Calculated properties

[r²SCAN] Ti2Si (space group P4/nmm): resistivity from phonons at 300 K (in the basal plane) = 38.01 μΩ cm, resistivity from phonons at 300 K (along c) = 75.41 μΩ cm, electron-phonon coupling constant λ = 0.545, electrons' mean free path at 300 K = 3.081 nm
[r²SCAN] Hf2AlN MAX phase (space group P6_3/mmc): resistivity from phonons at 300 K (in the basal plane) = 16.78 μΩ cm, resistivity from phonons at 300 K (along c) = 23.69 μΩ cm, electron-phonon coupling constant λ = 0.332, electrons' mean free path at 300 K = 8.594 nm